Crystal & Space group & Method & Lowest optical phonon at the zone centre (negative if imaginary) [cm⁻¹] \\
\hline
TaAu₅ & No. 65 & DFT-HSE06 & 50.88 \\